Heusler Pd2ScAl (Fm-3m) (r2SCAN structure) was studied in HSE06 + Boltzmann transport with a constant relaxation time (remark: the same calculation in r2SCAN missed its lab check on Hall coefficients for a constant mean free path; the lattice has imaginary phonons at 295 K in one or more functionals), where its 295 K ordinary Hall coeff. (low field, − for electrons, + for holes) equals 0.533 ×10⁻¹⁰ m³/C.

LaNi2Ge2 (I4/mmm) (r2SCAN structure) was studied in r2SCAN + spin-orbit coupling + Boltzmann transport with a constant relaxation time (remark: the same calculation in r2SCAN missed its lab check on Hall coefficients for a constant mean free path), where its ordinary Hall coefficient R0 at 295 K in a weak field parallel to a (negative for electron-like carriers) equals 2.38 ×10⁻¹⁰ m³/C, its low-field ordinary RH (295 K, H ∥ c) equals -1.23 ×10⁻¹⁰ m³/C and its orientationally averaged weak-field ordinary Hall coefficient at 295 K equals 1.17 ×10⁻¹⁰ m³/C.

Ta2Se8I (I422) (relaxed using the r2SCAN functional) was studied in HSE06 + Boltzmann transport with a constant mean free path (remark: the same calculation in r2SCAN missed its lab check; without dispersion, so weakly bound layers or chains may lie too far apart; this method found a gap on its coarse mesh, which may be false; the mean Hall coefficient's sign depends on the scattering that is assumed; may not be converged; so anisotropic that a polycrystal's value can lie far from the mean; numerically unsure, as it hardly conducts in one direction), where its ordinary Hall coefficient R0 at 295 K in a weak field parallel to a (negative for electron-like carriers) equals 222 ×10⁻¹⁰ m³/C, its low-field ordinary RH (295 K, H ∥ c) equals 1760 ×10⁻¹⁰ m³/C and its orientationally averaged weak-field ordinary Hall coefficient at 295 K equals 734 ×10⁻¹⁰ m³/C.

Within LAK + Boltzmann transport with a constant mean free path, CsCl-type TiRe (relaxed using the r2SCAN functional) (remark: the same calculation in r2SCAN missed its lab check) is found to have a 295 K ordinary Hall coeff. (low field, − for electrons, + for holes) of 1.75 ×10⁻¹⁰ m³/C.

costibite CoSbS (r2SCAN-optimized geometry with lattice parameters a < b < c) was studied in PBEsol + Boltzmann transport with a constant mean free path (remark: the same calculation in r2SCAN missed its lab check; it has a gap, or nearly one, in some functional, so may be no metal; a component's sign depends on the scattering that is assumed), where its ordinary Hall coefficient R0 at 295 K in a weak field parallel to a (negative for electron-like carriers) equals -29.0 ×10⁻¹⁰ m³/C, its normal Hall coefficient at 295 K (low field along b, negative for n-type conduction) equals 3.88 ×10⁻¹⁰ m³/C, its low-field ordinary RH (295 K, H ∥ c) equals -16.4 ×10⁻¹⁰ m³/C and its orientationally averaged weak-field ordinary Hall coefficient at 295 K equals -13.8 ×10⁻¹⁰ m³/C.

Within r2SCAN + spin-orbit coupling + Boltzmann transport with a constant mean free path, Pt13In9 (C2/m) (r2SCAN-relaxed structure, b < c < a) (remark: the same calculation in r2SCAN missed its lab check; the mean Hall coefficient's sign depends on the scattering that is assumed) is found to have an orientationally averaged weak-field ordinary Hall coefficient at 295 K of -1.40 ×10⁻¹⁰ m³/C.

Sc2MgGa2 (P4/mbm) (relaxed using the r2SCAN functional) was studied in LAK + Boltzmann transport with a constant relaxation time (remark: the same calculation in r2SCAN missed its lab check on Hall coefficients for a constant mean free path), where its ordinary Hall coefficient R0 at 295 K in a weak field parallel to a (negative for electron-like carriers) equals 2.73 ×10⁻¹⁰ m³/C, its low-field ordinary RH (295 K, H ∥ c) equals -1.63 ×10⁻¹⁰ m³/C and its orientationally averaged weak-field ordinary Hall coefficient at 295 K equals 1.28 ×10⁻¹⁰ m³/C.

MgRh6P4 (P-6m2) (relaxed using the r2SCAN functional) was studied in r2SCAN + spin-orbit coupling + Boltzmann transport with a constant relaxation time (remark: the same calculation in r2SCAN missed its lab check on Hall coefficients for a constant mean free path; the mean Hall coefficient's sign depends on the scattering that is assumed), where its ordinary Hall coefficient R0 at 295 K in a weak field parallel to a (negative for electron-like carriers) equals -3.75 ×10⁻¹⁰ m³/C, its low-field ordinary RH (295 K, H ∥ c) equals 1.05 ×10⁻¹⁰ m³/C and its orientationally averaged weak-field ordinary Hall coefficient at 295 K equals -2.15 ×10⁻¹⁰ m³/C.

Within r2SCAN + Boltzmann transport with electron-phonon scattering, CsCl-type RuAl (remark: this method missed its lab check on Hall coefficients for a constant mean free path) is found to have a 295 K ordinary Hall coeff. (low field, − for electrons, + for holes) of 1.34 ×10⁻¹⁰ m³/C and a phonon-limited Hall mobility μH at 295 K of 20 cm²/Vs.

Within RPBE + Boltzmann transport with electron-phonon scattering, L12 Pt3Zn (Pm-3m) (remark: the same calculation in r2SCAN missed its lab check on Hall coefficients for a constant mean free path) is found to have a 295 K ordinary Hall coeff. (low field, − for electrons, + for holes) of 0.868 ×10⁻¹⁰ m³/C and a phonon-limited Hall mobility μH at 295 K of 5.1 cm²/Vs.

YGa2 (P6/mmm) (relaxed using the r2SCAN functional) was studied in r2SCAN + Boltzmann transport with a constant relaxation time (remark: this method missed its lab check on Hall coefficients for a constant mean free path; the lattice has imaginary phonons at 295 K in one or more functionals), where its ordinary Hall coefficient R0 at 295 K in a weak field parallel to a (negative for electron-like carriers) equals 1.85 ×10⁻¹⁰ m³/C, its low-field ordinary RH (295 K, H ∥ c) equals 3.52 ×10⁻¹⁰ m³/C and its orientationally averaged weak-field ordinary Hall coefficient at 295 K equals 2.41 ×10⁻¹⁰ m³/C.

Within HSE06 + Boltzmann transport with a constant relaxation time, bcc Na (relaxed using the r2SCAN functional) (remark: the same calculation in r2SCAN missed its lab check on Hall coefficients for a constant mean free path) is found to have a 295 K ordinary Hall coeff. (low field, − for electrons, + for holes) of -2.35 ×10⁻¹⁰ m³/C.

fluorite-type AuGa2 (relaxed using the r2SCAN functional) was studied in HSE06 + Boltzmann transport with a constant relaxation time (remark: the same calculation in r2SCAN missed its lab check on Hall coefficients for a constant mean free path), where its 295 K ordinary Hall coeff. (low field, − for electrons, + for holes) equals 1.06 ×10⁻¹⁰ m³/C.

Within LAK + Boltzmann transport with a constant relaxation time, BaRh2P2 (I4/mmm) (r2SCAN structure) (remark: the same calculation in r2SCAN missed its lab check on Hall coefficients for a constant mean free path; a component's sign depends on the scattering that is assumed) is found to have an ordinary Hall coefficient R0 at 295 K in a weak field parallel to a (negative for electron-like carriers) of -0.531 ×10⁻¹⁰ m³/C, a low-field ordinary RH (295 K, H ∥ c) of 0.497 ×10⁻¹⁰ m³/C and an orientationally averaged weak-field ordinary Hall coefficient at 295 K of -0.189 ×10⁻¹⁰ m³/C.

AlB2-type BaGa2 (P6/mmm) was studied in RPBE + Boltzmann transport with electron-phonon scattering (remark: the same calculation in r2SCAN missed its lab check on Hall coefficients for a constant mean free path; so anisotropic that a polycrystal's value can lie far from the mean; the functionals disagree on the Hall coefficient's sign), where its ordinary Hall coefficient R0 at 295 K in a weak field parallel to a (negative for electron-like carriers) equals -18.3 ×10⁻¹⁰ m³/C, its low-field ordinary RH (295 K, H ∥ c) equals 24.8 ×10⁻¹⁰ m³/C, its orientationally averaged weak-field ordinary Hall coefficient at 295 K equals -3.94 ×10⁻¹⁰ m³/C and its phonon-limited Hall mobility at 295 K from direction-averaged transport coefficients equals 4.0 cm²/Vs.

Within LAK + Boltzmann transport with a constant relaxation time, Ba4Bi3 (I-43d) (relaxed using the r2SCAN functional) (remark: the same calculation in r2SCAN missed its lab check on Hall coefficients for a constant mean free path; without dispersion, so weakly bound layers or chains may lie too far apart) is found to have a 295 K ordinary Hall coeff. (low field, − for electrons, + for holes) of 49.5 ×10⁻¹⁰ m³/C.

Within LAK + Boltzmann transport with a constant mean free path, Re3Ge7 (Cmcm) (r2SCAN structure, axes a < b < c) (remark: the same calculation in r2SCAN missed its lab check; so anisotropic that a polycrystal's value can lie far from the mean) is found to have an ordinary Hall coefficient R0 at 295 K in a weak field parallel to a (negative for electron-like carriers) of -68.2 ×10⁻¹⁰ m³/C, a normal Hall coefficient at 295 K (low field along b, negative for n-type conduction) of -6.82 ×10⁻¹⁰ m³/C, a low-field ordinary RH (295 K, H ∥ c) of -3.26 ×10⁻¹⁰ m³/C and an orientationally averaged weak-field ordinary Hall coefficient at 295 K of -26.1 ×10⁻¹⁰ m³/C.

Ni3Sn-type La3Al (P63/mmc) (r2SCAN structure) was studied in r2SCAN + Boltzmann transport with a constant relaxation time (remark: this method missed its lab check on Hall coefficients for a constant mean free path; a component's sign depends on the scattering that is assumed), where its ordinary Hall coefficient R0 at 295 K in a weak field parallel to a (negative for electron-like carriers) equals 0.090 ×10⁻¹⁰ m³/C, its low-field ordinary RH (295 K, H ∥ c) equals -3.04 ×10⁻¹⁰ m³/C and its orientationally averaged weak-field ordinary Hall coefficient at 295 K equals -0.953 ×10⁻¹⁰ m³/C.

Within LAK + Boltzmann transport with a constant relaxation time, Bi2Ta3S6 (P6_3/mcm) (relaxed using the r2SCAN functional) (remark: the same calculation in r2SCAN missed its lab check on Hall coefficients for a constant mean free path) is found to have an ordinary Hall coefficient R0 at 295 K in a weak field parallel to a (negative for electron-like carriers) of 10.8 ×10⁻¹⁰ m³/C, a low-field ordinary RH (295 K, H ∥ c) of 47.0 ×10⁻¹⁰ m³/C and an orientationally averaged weak-field ordinary Hall coefficient at 295 K of 22.9 ×10⁻¹⁰ m³/C.

Mg3Ru2 (P4_132) (relaxed using the r2SCAN functional) was studied in PBEsol + Boltzmann transport with a constant mean free path (remark: the same calculation in r2SCAN missed its lab check; the mean Hall coefficient's sign depends on the scattering that is assumed), where its 295 K ordinary Hall coeff. (low field, − for electrons, + for holes) equals 2.79 ×10⁻¹⁰ m³/C.

rock-salt LaS (Fm-3m) (r2SCAN structure) was studied in HSE06 + Boltzmann transport with a constant relaxation time (remark: the same calculation in r2SCAN missed its lab check on Hall coefficients for a constant mean free path; without dispersion, so weakly bound layers or chains may lie too far apart), where its 295 K ordinary Hall coeff. (low field, − for electrons, + for holes) equals -2.82 ×10⁻¹⁰ m³/C.

La2Ir3Ge5 (Ibam) (relaxed using the r2SCAN functional, c the shortest axis and b the longest) was studied in PBEsol + Boltzmann transport with a constant mean free path (remark: the same calculation in r2SCAN missed its lab check), where its ordinary Hall coefficient R0 at 295 K in a weak field parallel to a (negative for electron-like carriers) equals 3.37 ×10⁻¹⁰ m³/C, its normal Hall coefficient at 295 K (low field along b, negative for n-type conduction) equals -0.914 ×10⁻¹⁰ m³/C, its low-field ordinary RH (295 K, H ∥ c) equals 10.2 ×10⁻¹⁰ m³/C and its orientationally averaged weak-field ordinary Hall coefficient at 295 K equals 4.23 ×10⁻¹⁰ m³/C.

C15b MgCu4Sn (relaxed using the r2SCAN functional) was studied in HSE06 + Boltzmann transport with a constant relaxation time (remark: the same calculation in r2SCAN missed its lab check on Hall coefficients for a constant mean free path; the mean Hall coefficient's sign depends on the scattering that is assumed), where its 295 K ordinary Hall coeff. (low field, − for electrons, + for holes) equals -2.74 ×10⁻¹⁰ m³/C.

MgRuSn4 (I4/mcm) (relaxed using the r2SCAN functional) was studied in LAK + Boltzmann transport with a constant relaxation time (remark: the same calculation in r2SCAN missed its lab check on Hall coefficients for a constant mean free path; the mean Hall coefficient's sign depends on the scattering that is assumed; so anisotropic that a polycrystal's value can lie far from the mean), where its ordinary Hall coefficient R0 at 295 K in a weak field parallel to a (negative for electron-like carriers) equals 18.7 ×10⁻¹⁰ m³/C, its low-field ordinary RH (295 K, H ∥ c) equals 23.5 ×10⁻¹⁰ m³/C and its orientationally averaged weak-field ordinary Hall coefficient at 295 K equals 20.3 ×10⁻¹⁰ m³/C.